Relaxed structures from a DFT study of Mn substituting for Ni at the Σ9 (221)[1-10] symmetric tilt grain boundary in CsCl-type NiAl

They can include metastable forms and reference structures, such as a clean host or a free molecule. Learned potentials proposed many of the starting structures, and made any amorphous part.

A periodic cell (Al84MnNi83, net moment 3.7 μB), relaxed in r2SCAN with the first 21 atoms held:
168
Lattice="6.075 6.075 0 -6.075 6.075 0 0 0 27.7289" pbc="T T T"
Al -4.05 4.291 0.31
Al 0 4.291 0.31
Al 4.05 4.291 0.31
Ni 0 2.107 1.282
Ni -4.05 6.519 1.345
Ni 0 6.519 1.345
Ni 4.05 6.519 1.345
Ni -2.025 8.182 1.282
Ni 2.025 8.182 1.282
Ni -2.025 4.365 26.165
Ni 2.025 4.366 26.165
Ni 0 10.44 26.165
Ni -4.05 5.968 26.339
Ni 0 5.968 26.339
Ni 4.05 5.968 26.339
Al -2.025 2.268 27.45
Al 2.025 2.268 27.45
Al 0 8.343 27.45
Al 0 0.327 27.491
Al -2.025 6.402 27.491
Al 2.025 6.402 27.491
Al -2.025 5.574 2.278
Al 2.025 5.574 2.278
Al 0 11.649 2.278
Al -2.026 2.729 2.743
Al 2.024 2.728 2.744
Ni -4.052 4.197 2.735
Ni -0.002 4.197 2.735
Ni 4.047 4.197 2.735
Al -0.001 8.804 2.743
Ni -0.001 1.576 3.654
Ni -2.026 7.65 3.654
Ni 2.024 7.652 3.653
Al -4.051 6.25 4.002
Al 0 6.25 4.002
Al 4.049 6.25 4.001
Ni -2.025 4.797 4.527
Ni 2.023 4.795 4.527
Ni -0.003 10.872 4.527
Al 0 3.506 5.032
Al -2.027 9.581 5.032
Al 2.024 9.584 5.03
Ni 2.023 2.148 5.436
Ni -2.026 2.152 5.431
Ni -0.001 8.227 5.431
Al -0.002 0.787 5.948
Al -2.026 6.862 5.948
Al 2.024 6.863 5.944
Ni -4.051 5.528 6.402
Ni 0 5.525 6.403
Ni 4.048 5.525 6.402
Al -2.026 4.17 6.904
Al 2.023 4.167 6.904
Al -0.003 10.245 6.904
Ni -0.002 2.812 7.391
Ni -2.029 8.887 7.391
Ni 2.022 8.891 7.385
Al -4.053 7.55 7.84
Al -0.002 7.554 7.828
Al 4.047 7.554 7.828
Ni 2.022 6.192 8.344
Ni -0.005 0.12 8.354
Ni -2.025 6.195 8.354
Al -4.053 4.849 8.774
Al -0.002 4.841 8.779
Al 4.046 4.841 8.778
Ni -2.027 3.53 9.29
Ni 2.022 3.528 9.291
Ni -0.003 9.605 9.29
Al -0.002 2.107 9.768
Al -2.03 8.182 9.768
Al 2.022 8.183 9.757
Ni 0 6.826 10.139
Ni 4.043 6.825 10.139
Ni -4.053 6.821 10.171
Al -2.028 5.567 10.878
Al 2.021 5.565 10.868
Al -0.004 11.643 10.878
Ni -4.052 4.103 11.065
Ni -0.007 4.097 11.084
Ni 4.052 4.098 11.084
Al -2.025 2.772 11.614
Al 2.021 2.797 11.624
Al -0.008 8.847 11.614
Ni 0.005 1.703 12.292
Ni -2.038 7.778 12.291
Ni 2.021 7.763 12.277
Ni -4.054 6.15 12.511
Ni -0.001 6.171 12.455
Ni 4.043 6.171 12.455
Al 2.021 9.833 13.504
Al 0.001 3.803 13.572
Al 2.021 5.742 13.62
Al -2 5.754 13.624
Al -2.034 9.878 13.572
Al -0.033 11.829 13.624
Al -4.055 7.882 14.156
Al -0.001 7.852 14.156
Al 4.042 7.852 14.156
Ni -2.047 3.962 15.139
Ni 0.014 10.037 15.139
Ni 2.021 3.974 15.152
Ni 0 5.624 15.206
Ni 4.042 5.624 15.206
Mn -4.054 5.511 15.302
Al -0.055 0.576 16.149
Al 2.022 6.567 16.145
Al -1.977 6.651 16.148
Al -0.011 3.37 16.637
Ni -4.052 7.94 16.592
Ni 0.005 7.96 16.598
Ni 4.039 7.96 16.598
Al -2.02 9.445 16.637
Al 2.022 9.351 16.732
Ni 2.023 4.506 17.526
Ni -2.061 4.556 17.503
Ni 0.032 10.631 17.503
Al -0.001 5.915 17.883
Al 4.045 5.915 17.883
Al -4.053 5.946 17.954
Ni -0.015 1.303 18.41
Ni 2.022 7.348 18.401
Ni -2.016 7.377 18.41
Al -2.038 2.594 18.896
Al 2.022 2.58 18.91
Al 0.008 8.668 18.896
Ni -0.016 3.934 19.292
Ni -2.013 10.008 19.292
Ni 2.023 10.016 19.343
Al -2.025 5.301 19.828
Al 2.023 5.284 19.826
Al -0.005 11.376 19.828
Ni -4.052 6.643 20.316
Ni 0.002 6.636 20.278
Ni 4.044 6.636 20.278
Al -0.007 1.917 20.785
Al -2.023 7.992 20.785
Al 2.022 7.982 20.783
Ni -2.032 3.265 21.266
Ni 2.022 3.26 21.278
Ni 0.001 9.34 21.265
Al -4.053 4.602 21.722
Al -0.004 4.599 21.704
Al 4.048 4.599 21.704
Ni -2.027 5.96 22.236
Ni 2.022 5.95 22.23
Ni -0.005 12.035 22.236
Al -4.052 7.31 22.672
Al 0 7.307 22.656
Al 4.045 7.307 22.655
Ni -0.006 2.548 23.176
Ni -2.024 8.623 23.176
Ni 2.023 8.62 23.173
Al -2.027 3.961 23.646
Al 2.023 3.961 23.648
Al -0.001 10.036 23.646
Ni -4.052 5.316 24.032
Ni -0.005 5.319 24.022
Ni 4.05 5.32 24.021
Al 2.023 6.575 24.748
Al -0.002 0.502 24.751
Al -2.026 6.577 24.751
Ni -4.053 8.046 24.969
Ni -0.003 8.043 24.962
Ni 4.047 8.042 24.962
Al -0.001 3.28 25.511
Al -2.025 9.356 25.511
Al 2.024 9.35 25.512

A periodic cell (Al84MnNi83, net moment 3.8 μB), relaxed in r2SCAN with the first 21 atoms held:
168
Lattice="6.075 6.075 0 -6.075 6.075 0 0 0 27.7289" pbc="T T T"
Al -4.05 4.291 0.31
Al 0 4.291 0.31
Al 4.05 4.291 0.31
Ni 0 2.107 1.282
Ni -4.05 6.519 1.345
Ni 0 6.519 1.345
Ni 4.05 6.519 1.345
Ni -2.025 8.182 1.282
Ni 2.025 8.182 1.282
Ni -2.025 4.365 26.165
Ni 2.025 4.366 26.165
Ni 0 10.44 26.165
Ni -4.05 5.968 26.339
Ni 0 5.968 26.339
Ni 4.05 5.968 26.339
Al -2.025 2.268 27.45
Al 2.025 2.268 27.45
Al 0 8.343 27.45
Al 0 0.327 27.491
Al -2.025 6.402 27.491
Al 2.025 6.402 27.491
Al -2.024 5.591 2.283
Al 2.025 5.585 2.283
Al -0.001 11.666 2.283
Al -2.025 2.741 2.739
Al 2.024 2.738 2.744
Ni -4.052 4.211 2.73
Ni -0.002 4.206 2.739
Ni 4.048 4.206 2.739
Al -0.001 8.816 2.739
Ni -0.004 1.596 3.664
Ni -2.023 7.671 3.664
Ni 2.024 7.669 3.653
Al -4.051 6.266 4.004
Al 0.001 6.266 4.006
Al 4.048 6.266 4.006
Ni -2.021 4.821 4.53
Ni 2.023 4.814 4.533
Ni -0.007 10.896 4.531
Al 0.001 3.529 5.041
Al -2.028 9.604 5.041
Al 2.024 9.611 5.016
Ni -2.027 2.178 5.431
Ni 2.024 2.166 5.439
Ni -0.001 8.253 5.43
Al 2.024 6.887 5.939
Al -0.003 0.811 5.958
Al -2.024 6.886 5.958
Ni -4.051 5.546 6.405
Ni 0.004 5.551 6.416
Ni 4.045 5.551 6.415
Al -2.021 4.2 6.91
Al 2.023 4.188 6.913
Al -0.008 10.275 6.91
Ni 2.023 8.931 7.345
Ni 0.001 2.842 7.403
Ni -2.031 8.917 7.403
Al -4.052 7.57 7.839
Al -0.005 7.588 7.834
Al 4.05 7.588 7.834
Ni 2.023 6.227 8.323
Ni -0.015 0.147 8.375
Ni -2.014 6.222 8.375
Al -4.053 4.872 8.787
Al 0.006 4.883 8.799
Al 4.038 4.883 8.799
Ni 2.023 3.533 9.303
Ni -2.014 3.573 9.3
Ni -0.016 9.648 9.3
Al 2.022 8.249 9.677
Al -0.002 2.141 9.779
Al -2.029 8.216 9.779
Ni -4.053 6.852 10.157
Ni 0.031 6.904 10.178
Ni 4.013 6.904 10.177
Al 2.022 5.532 10.807
Al -2.017 5.61 10.876
Al -0.015 11.685 10.876
Ni -4.052 4.089 11.111
Ni 0.019 4.129 11.11
Ni 4.025 4.129 11.11
Al -1.968 2.892 11.649
Al -0.064 8.967 11.649
Al 2.021 2.787 11.652
Mn 2.021 7.705 12.226
Ni -0.011 1.706 12.315
Ni -2.022 7.781 12.315
Ni -4.055 6.181 12.47
Ni 0.021 6.196 12.488
Ni 4.02 6.196 12.487
Al -0.008 3.784 13.616
Al 2.021 5.624 13.636
Al -2.031 5.753 13.639
Al -2.026 9.859 13.616
Al 2.02 9.904 13.614
Al -0.003 11.829 13.639
Al -4.054 7.846 14.186
Al -0.027 7.87 14.197
Al 4.068 7.87 14.197
Ni 2.021 3.936 15.183
Ni -2.023 3.978 15.171
Ni -4.054 5.629 15.231
Ni -0.005 5.629 15.213
Ni 4.046 5.629 15.214
Ni -0.011 10.054 15.171
Al 2.021 6.574 16.136
Al -0.006 0.49 16.162
Al -2.027 6.565 16.162
Al -0.004 3.335 16.637
Ni -4.052 7.934 16.619
Ni -0.002 7.946 16.617
Ni 4.047 7.946 16.617
Al -2.027 9.41 16.637
Al 2.022 9.415 16.63
Ni -2.03 4.487 17.544
Ni 2.023 4.492 17.535
Ni 0.001 10.562 17.544
Al -4.053 5.888 17.889
Al -0.001 5.89 17.88
Al 4.045 5.89 17.88
Ni -0.004 1.265 18.412
Ni -2.027 7.34 18.412
Ni 2.022 7.342 18.399
Al -2.028 2.554 18.916
Al 2.022 2.558 18.913
Al -0.003 8.629 18.916
Ni -0.003 3.914 19.315
Ni -2.026 9.988 19.315
Ni 2.023 9.986 19.32
Al -2.028 5.274 19.833
Al 2.022 5.274 19.828
Al -0.002 11.349 19.833
Ni -4.052 6.613 20.289
Ni -0.002 6.61 20.284
Ni 4.048 6.61 20.285
Al -0.003 1.892 20.788
Al -2.027 7.967 20.788
Al 2.022 7.964 20.786
Ni -2.029 3.245 21.273
Ni 2.022 3.245 21.272
Ni -0.002 9.32 21.273
Al -4.053 4.582 21.715
Al -0.003 4.582 21.714
Al 4.048 4.582 21.714
Ni -2.029 5.94 22.237
Ni 2.021 5.939 22.233
Ni -0.003 12.015 22.237
Al -4.053 7.291 22.663
Al -0.002 7.289 22.662
Al 4.047 7.289 22.662
Ni -0.003 2.532 23.175
Ni -2.027 8.607 23.175
Ni 2.022 8.606 23.175
Al -2.027 3.948 23.649
Al 2.023 3.948 23.648
Al -0.002 10.023 23.649
Ni -4.053 5.303 24.031
Ni -0.003 5.302 24.03
Ni 4.047 5.302 24.03
Al -0.002 0.493 24.749
Al -2.027 6.568 24.749
Al 2.023 6.567 24.748
Ni -4.053 8.036 24.965
Ni -0.003 8.036 24.965
Ni 4.047 8.036 24.965
Al -0.001 3.268 25.515
Al -2.026 9.343 25.515
Al 2.024 9.342 25.515

A periodic cell (Al84MnNi83, net moment 4.3 μB), relaxed in r2SCAN with the first 21 atoms held:
168
Lattice="6.075 6.075 0 -6.075 6.075 0 0 0 27.7289" pbc="T T T"
Al -4.05 4.291 0.31
Al 0 4.291 0.31
Al 4.05 4.291 0.31
Ni 0 2.107 1.282
Ni -4.05 6.519 1.345
Ni 0 6.519 1.345
Ni 4.05 6.519 1.345
Ni -2.025 8.182 1.282
Ni 2.025 8.182 1.282
Ni -2.025 4.365 26.165
Ni 2.025 4.366 26.165
Ni 0 10.44 26.165
Ni -4.05 5.968 26.339
Ni 0 5.968 26.339
Ni 4.05 5.968 26.339
Al -2.025 2.268 27.45
Al 2.025 2.268 27.45
Al 0 8.343 27.45
Al 0 0.327 27.491
Al -2.025 6.402 27.491
Al 2.025 6.402 27.491
Al -2.025 5.582 2.28
Al 2.025 5.582 2.28
Al 0 11.656 2.279
Al -2.026 2.735 2.739
Al 2.024 2.735 2.739
Ni -4.052 4.202 2.735
Ni -0.002 4.202 2.734
Ni 4.048 4.202 2.735
Al -0.001 8.809 2.739
Ni -0.001 1.586 3.653
Ni -2.026 7.663 3.655
Ni 2.024 7.663 3.655
Al -4.05 6.259 4.001
Al 0 6.258 4.001
Al 4.049 6.259 4
Ni -2.027 4.808 4.528
Ni 2.024 4.808 4.528
Ni -0.001 10.884 4.528
Al -0.001 3.52 5.029
Al -2.025 9.595 5.033
Al 2.024 9.595 5.033
Ni -2.026 2.165 5.426
Ni 2.024 2.166 5.426
Ni -0.001 8.241 5.422
Al -0.001 0.802 5.942
Al -2.026 6.876 5.943
Al 2.024 6.877 5.943
Ni -4.053 5.539 6.407
Ni -0.001 5.535 6.405
Ni 4.051 5.539 6.407
Al -2.03 4.182 6.906
Al 2.026 4.182 6.906
Al -0.002 10.259 6.905
Ni -0.002 2.83 7.383
Ni -2.023 8.905 7.391
Ni 2.019 8.905 7.393
Al -4.051 7.572 7.821
Al -0.002 7.572 7.814
Al 4.046 7.572 7.821
Ni -0.002 0.143 8.339
Ni -2.028 6.211 8.343
Ni 2.023 6.211 8.343
Al -0.003 4.848 8.775
Al -4.059 4.86 8.786
Al 4.053 4.859 8.786
Ni -2.031 3.539 9.298
Ni 2.026 3.539 9.298
Ni -0.002 9.611 9.29
Al -0.003 2.14 9.768
Al -2.028 8.198 9.773
Al 2.021 8.198 9.774
Ni -0.004 6.829 10.123
Ni -4.072 6.867 10.124
Ni 4.066 6.867 10.123
Al -2.094 5.575 10.836
Al 2.087 5.575 10.836
Al -0.003 11.668 10.868
Ni -4.063 4.104 11.1
Ni 4.059 4.105 11.099
Ni -0.003 4.158 11.111
Al -2.034 2.806 11.638
Al 2.026 2.807 11.638
Al -0.004 8.917 11.636
Ni -0.004 1.74 12.307
Ni -2.007 7.777 12.326
Ni 1.999 7.778 12.328
Ni -4.075 6.212 12.443
Mn -0.003 6.228 12.417
Ni 4.067 6.213 12.442
Al -0.004 3.764 13.63
Al -2.011 9.897 13.596
Al 2.002 9.897 13.596
Al -0.004 11.848 13.629
Al -2.126 5.752 13.664
Al 2.119 5.752 13.664
Al -4.059 7.873 14.179
Al 4.05 7.873 14.179
Al -0.003 7.96 14.238
Ni -0.004 5.68 15.114
Ni -2.027 3.981 15.168
Ni 2.019 3.981 15.168
Ni -4.058 5.652 15.23
Ni 4.05 5.652 15.23
Ni -0.004 10.101 15.186
Al -0.003 0.513 16.161
Al -2.016 6.567 16.164
Al 2.01 6.567 16.164
Al -0.002 3.359 16.632
Ni -4.046 7.962 16.613
Ni -0.002 7.954 16.635
Ni 4.043 7.961 16.613
Al -2.023 9.429 16.625
Al 2.018 9.429 16.625
Ni -2.03 4.496 17.548
Ni 2.027 4.496 17.548
Ni -0.001 10.585 17.551
Al -4.053 5.905 17.885
Al -0.003 5.895 17.891
Al 4.048 5.905 17.885
Ni -0.003 1.282 18.411
Ni -2.024 7.35 18.41
Ni 2.019 7.35 18.41
Al -2.03 2.562 18.917
Al 2.026 2.562 18.917
Al -0.002 8.646 18.923
Ni -0.001 3.916 19.317
Ni -2.027 9.999 19.319
Ni 2.024 9.999 19.318
Al -2.026 5.282 19.835
Al 2.022 5.282 19.835
Al -0.002 11.362 19.837
Ni -4.048 6.619 20.29
Ni -0.002 6.619 20.29
Ni 4.045 6.619 20.29
Al -0.002 1.898 20.79
Al -2.026 7.975 20.79
Al 2.022 7.975 20.79
Ni -2.027 3.251 21.275
Ni 2.022 3.251 21.275
Ni -0.003 9.331 21.277
Al -4.052 4.589 21.716
Al -0.003 4.588 21.715
Al 4.046 4.589 21.716
Ni -2.028 5.946 22.238
Ni 2.021 5.946 22.238
Ni -0.004 12.02 22.239
Al -4.052 7.295 22.665
Al -0.003 7.296 22.664
Al 4.047 7.295 22.665
Ni -0.002 2.536 23.176
Ni -2.028 8.612 23.177
Ni 2.023 8.612 23.177
Al -2.027 3.952 23.65
Al 2.023 3.952 23.65
Al -0.002 10.028 23.652
Ni -4.052 5.306 24.031
Ni -0.003 5.307 24.03
Ni 4.047 5.306 24.031
Al 2.023 6.571 24.75
Al -0.002 0.496 24.75
Al -2.027 6.57 24.75
Ni -4.053 8.039 24.967
Ni -0.003 8.038 24.967
Ni 4.047 8.038 24.967
Al -0.001 3.271 25.515
Al -2.026 9.345 25.516
Al 2.024 9.345 25.516

A periodic cell (Al84MnNi83, net moment 4 μB), relaxed in r2SCAN with the first 21 atoms held:
168
Lattice="6.075 6.075 0 -6.075 6.075 0 0 0 27.7289" pbc="T T T"
Al -4.05 4.291 0.31
Al 0 4.291 0.31
Al 4.05 4.291 0.31
Ni 0 2.107 1.282
Ni -4.05 6.519 1.345
Ni 0 6.519 1.345
Ni 4.05 6.519 1.345
Ni -2.025 8.182 1.282
Ni 2.025 8.182 1.282
Ni -2.025 4.365 26.165
Ni 2.025 4.366 26.165
Ni 0 10.44 26.165
Ni -4.05 5.968 26.339
Ni 0 5.968 26.339
Ni 4.05 5.968 26.339
Al -2.025 2.268 27.45
Al 2.025 2.268 27.45
Al 0 8.343 27.45
Al 0 0.327 27.491
Al -2.025 6.402 27.491
Al 2.025 6.402 27.491
Al -2.025 5.585 2.278
Al 2.025 5.585 2.278
Al 0 11.661 2.277
Al -2.025 2.74 2.737
Al 2.024 2.74 2.737
Ni -4.052 4.207 2.732
Ni -0.002 4.206 2.734
Ni 4.048 4.207 2.732
Al -0.001 8.815 2.736
Ni -0.001 1.593 3.655
Ni -2.025 7.668 3.652
Ni 2.024 7.668 3.652
Al -4.05 6.266 3.996
Al 0 6.265 3.997
Al 4.049 6.266 3.996
Ni -2.025 4.816 4.525
Ni 2.022 4.816 4.525
Ni -0.001 10.891 4.522
Al -0.001 3.527 5.03
Al -2.027 9.603 5.026
Al 2.025 9.603 5.026
Ni -2.026 2.172 5.425
Ni 2.024 2.172 5.425
Ni -0.001 8.249 5.422
Al -0.001 0.81 5.944
Al -2.025 6.887 5.941
Al 2.023 6.887 5.941
Ni -4.048 5.551 6.394
Ni 0 5.551 6.4
Ni 4.047 5.551 6.395
Al -2.025 4.195 6.899
Al 2.022 4.195 6.899
Al -0.001 10.274 6.894
Ni -0.002 2.839 7.386
Ni -2.029 8.92 7.38
Ni 2.024 8.92 7.379
Al -4.051 7.581 7.823
Al -0.002 7.587 7.819
Al 4.047 7.582 7.824
Ni -0.002 0.15 8.349
Ni -2.022 6.226 8.343
Ni 2.019 6.227 8.343
Al -4.048 4.878 8.767
Al -0.002 4.873 8.772
Al 4.044 4.878 8.768
Ni -2.026 3.559 9.284
Ni 2.022 3.559 9.284
Ni -0.002 9.65 9.271
Al -0.003 2.139 9.762
Al -2.028 8.224 9.752
Al 2.023 8.224 9.752
Ni -4.047 6.861 10.137
Ni -0.003 6.867 10.126
Ni 4.041 6.861 10.137
Al -2.024 5.605 10.863
Al 2.019 5.605 10.863
Al -0.003 11.69 10.868
Ni -4.047 4.147 11.072
Ni -0.002 4.126 11.07
Ni 4.044 4.146 11.072
Al -2.027 2.822 11.618
Al 2.021 2.821 11.618
Al -0.003 8.916 11.575
Ni -0.004 1.754 12.302
Ni -2.018 7.825 12.27
Ni 2.012 7.824 12.269
Ni -0.003 6.19 12.427
Ni -4.052 6.222 12.456
Ni 4.046 6.222 12.456
Al -0.003 3.866 13.569
Al -2.027 5.807 13.613
Al 2.021 5.808 13.613
Al -2.044 9.915 13.558
Al 2.038 9.915 13.558
Al -0.003 11.862 13.612
Al -0.003 7.908 14.041
Al -4.077 7.91 14.162
Al 4.07 7.91 14.162
Ni -1.995 4.029 15.143
Ni 1.988 4.029 15.143
Ni -4.08 5.663 15.155
Ni 4.074 5.663 15.155
Ni -0.003 5.759 15.199
Ni -0.003 10.043 15.151
Al -0.002 0.479 16.156
Al -2.088 6.514 16.156
Al 2.083 6.515 16.156
Al -0.002 3.352 16.589
Ni -4.064 7.957 16.595
Mn -0.002 8.042 16.588
Ni 4.061 7.957 16.595
Al -2.121 9.509 16.573
Al 2.117 9.508 16.574
Ni -1.996 4.482 17.566
Ni 1.994 4.483 17.566
Ni -0.001 10.521 17.552
Al -4.055 5.903 17.894
Al -0.002 5.863 17.913
Al 4.051 5.903 17.894
Ni -0.002 1.247 18.406
Ni -2.002 7.366 18.385
Ni 1.999 7.365 18.385
Al -2.027 2.541 18.914
Al 2.023 2.541 18.914
Al -0.001 8.651 19.03
Ni -0.001 3.892 19.33
Ni -2.038 9.989 19.307
Ni 2.036 9.989 19.306
Al -2.025 5.279 19.838
Al 2.021 5.279 19.838
Al -0.002 11.343 19.84
Ni -4.05 6.603 20.292
Ni -0.002 6.604 20.315
Ni 4.048 6.602 20.293
Al -0.002 1.882 20.791
Al -2.032 7.966 20.794
Al 2.027 7.966 20.794
Ni -2.024 3.242 21.267
Ni 2.019 3.242 21.268
Ni -0.003 9.328 21.334
Al -4.047 4.578 21.718
Al -0.003 4.574 21.722
Al 4.042 4.578 21.718
Ni -2.027 5.939 22.241
Ni 2.02 5.939 22.241
Ni -0.004 12.011 22.241
Al -4.052 7.289 22.665
Al -0.002 7.285 22.678
Al 4.047 7.29 22.666
Ni -0.002 2.524 23.181
Ni -2.028 8.606 23.184
Ni 2.023 8.606 23.184
Al -2.026 3.945 23.649
Al 2.022 3.945 23.649
Al -0.002 10.029 23.672
Ni -4.047 5.303 24.032
Ni -0.002 5.296 24.036
Ni 4.043 5.302 24.032
Al -0.002 0.492 24.752
Al -2.025 6.566 24.751
Al 2.022 6.566 24.752
Ni -4.05 8.035 24.967
Ni -0.003 8.037 24.976
Ni 4.045 8.035 24.967
Al -0.001 3.263 25.518
Al -2.027 9.343 25.52
Al 2.026 9.343 25.52

A periodic cell (Al84MnNi83, net moment 4 μB), relaxed in r2SCAN with the first 21 atoms held:
168
Lattice="6.075 6.075 0 -6.075 6.075 0 0 0 27.7289" pbc="T T T"
Al -4.05 4.291 0.31
Al 0 4.291 0.31
Al 4.05 4.291 0.31
Ni 0 2.107 1.282
Ni -4.05 6.519 1.345
Ni 0 6.519 1.345
Ni 4.05 6.519 1.345
Ni -2.025 8.182 1.282
Ni 2.025 8.182 1.282
Ni -2.025 4.365 26.165
Ni 2.025 4.366 26.165
Ni 0 10.44 26.165
Ni -4.05 5.968 26.339
Ni 0 5.968 26.339
Ni 4.05 5.968 26.339
Al -2.025 2.268 27.45
Al 2.025 2.268 27.45
Al 0 8.343 27.45
Al 0 0.327 27.491
Al -2.025 6.402 27.491
Al 2.025 6.402 27.491
Al -2.023 5.58 2.278
Al 2.025 5.576 2.278
Al -0.002 11.655 2.278
Al -2.026 2.733 2.74
Al 2.024 2.733 2.741
Ni -4.052 4.202 2.727
Ni -0.003 4.199 2.736
Ni 4.049 4.199 2.736
Al 0 8.809 2.74
Ni 2.024 7.655 3.65
Ni -0.004 1.585 3.657
Ni -2.022 7.66 3.657
Al -4.05 6.261 3.988
Al 0 6.254 4.003
Al 4.048 6.254 4.003
Ni -2.023 4.806 4.525
Ni 2.023 4.797 4.525
Ni -0.005 10.881 4.525
Al 0 3.515 5.035
Al -2.027 9.59 5.035
Al 2.024 9.591 5.018
Ni -2.027 2.162 5.426
Ni 2.024 2.154 5.435
Ni 0 8.237 5.426
Al -0.006 0.795 5.947
Al -2.021 6.87 5.947
Al 2.024 6.868 5.938
Ni -4.05 5.541 6.366
Ni 0.004 5.534 6.413
Ni 4.044 5.534 6.414
Al -2.02 4.179 6.905
Al 2.023 4.169 6.905
Al -0.008 10.255 6.906
Ni 0 2.817 7.395
Ni -2.03 8.892 7.395
Ni 2.023 8.904 7.356
Al -4.052 7.558 7.835
Al 0 7.576 7.823
Al 4.046 7.575 7.823
Ni 2.023 6.19 8.334
Ni -0.014 0.135 8.36
Ni -2.015 6.21 8.36
Al -4.052 4.868 8.696
Al 0.003 4.844 8.785
Al 4.042 4.845 8.786
Ni 2.023 3.526 9.303
Ni -2.04 3.566 9.329
Ni 0.012 9.642 9.331
Al 2.022 8.18 9.723
Al 0 2.127 9.776
Al -2.031 8.201 9.776
Ni -4.053 6.79 10.148
Ni 0.031 6.845 10.112
Ni 4.014 6.847 10.112
Al -1.931 5.645 10.884
Al 2.022 5.594 10.898
Al -0.1 11.721 10.885
Ni 0.016 4.115 11.108
Ni 4.029 4.114 11.109
Mn -4.054 4.193 11.154
Al -1.956 2.737 11.643
Al 2.021 2.798 11.631
Al -0.078 8.809 11.644
Ni 2.021 7.885 12.297
Ni 0.045 1.72 12.368
Ni -2.079 7.794 12.369
Ni -4.054 6.167 12.489
Ni 0.009 6.232 12.466
Ni 4.034 6.231 12.466
Al 0.024 3.837 13.602
Al -2.023 5.727 13.627
Al 2.021 5.808 13.641
Al -2.057 9.912 13.602
Al -0.009 11.803 13.627
Al 2.021 9.845 13.74
Al -4.054 7.897 14.193
Al -0.059 7.883 14.195
Al 4.1 7.883 14.195
Ni -2.013 3.99 15.19
Ni 2.021 4.016 15.175
Ni -4.054 5.662 15.234
Ni -0.004 5.661 15.22
Ni 4.047 5.661 15.219
Ni -0.02 10.065 15.19
Al -0.003 0.512 16.155
Al -2.029 6.587 16.155
Al 2.022 6.583 16.167
Al 0.004 3.36 16.635
Ni -4.052 7.97 16.62
Ni -0.004 7.965 16.621
Ni 4.05 7.966 16.62
Al -2.034 9.435 16.635
Al 2.022 9.436 16.658
Ni -2.024 4.512 17.554
Ni 2.023 4.505 17.555
Ni -0.004 10.587 17.555
Al -4.053 5.912 17.887
Al -0.003 5.907 17.886
Al 4.047 5.907 17.885
Ni -0.003 1.279 18.413
Ni -2.028 7.353 18.413
Ni 2.022 7.358 18.413
Al -2.027 2.572 18.918
Al 2.022 2.568 18.921
Al -0.004 8.647 18.919
Ni -0.001 3.927 19.323
Ni -2.028 10.002 19.323
Ni 2.023 10.004 19.32
Al -2.027 5.289 19.839
Al 2.023 5.289 19.838
Al -0.003 11.364 19.839
Ni -4.052 6.623 20.292
Ni -0.002 6.625 20.288
Ni 4.048 6.626 20.288
Al -0.002 1.904 20.791
Al -2.028 7.979 20.791
Al 2.022 7.98 20.791
Ni -2.027 3.257 21.276
Ni 2.022 3.257 21.277
Ni -0.004 9.332 21.276
Al -4.053 4.592 21.718
Al -0.002 4.594 21.718
Al 4.047 4.594 21.718
Ni -2.029 5.95 22.24
Ni 2.021 5.951 22.24
Ni -0.003 12.025 22.24
Al -4.053 7.299 22.666
Al -0.003 7.299 22.665
Al 4.048 7.299 22.664
Ni -0.002 2.54 23.178
Ni -2.028 8.615 23.177
Ni 2.022 8.614 23.178
Al -2.027 3.955 23.651
Al 2.023 3.956 23.652
Al -0.002 10.03 23.651
Ni -4.052 5.308 24.032
Ni -0.003 5.31 24.031
Ni 4.048 5.31 24.031
Al -0.001 0.498 24.751
Al -2.027 6.573 24.751
Al 2.023 6.573 24.751
Ni -4.053 8.04 24.967
Ni -0.003 8.04 24.967
Ni 4.048 8.04 24.967
Al -0.001 3.272 25.516
Al -2.026 9.348 25.515
Al 2.024 9.347 25.516
